compound  symmetry  case  theory  remark  principal ²⁵Mg hyperfine value (smallest in size) [MHz]  principal ²⁵Mg hyperfine value (middle in size) [MHz]  principal ²⁵Mg hyperfine value (largest in size) [MHz]
MgO (magnesium monoxide)  Fm-3m  Na_Mg center, charge 0, spin 1/2, about Cs symmetry, nucleus: Mg with 6 O at 2.02 to 2.13 Å, 2.13 Å from the atom with the most spin  HSE06 hybrid DFT  HSE06, which gave the structure, may spread the hole too far; its structure isn't quite that of the measured centre; the isotropic part lacks core polarization  5.75  7.73  7.73
monoclinic HfO2  P21/c  Mg on Hf's site next to interstitial Li, charge 0, spin 1/2, about C1 symmetry, nucleus: Mg with 6 O at 2.01 to 2.27 Å and 1 Li at 2.35 Å, part of the defect, 2.26 Å from the atom with the most spin  HSE06 hybrid DFT  this charge is never the stable one; the isotropic part lacks core polarization  1.14  1.80  1.83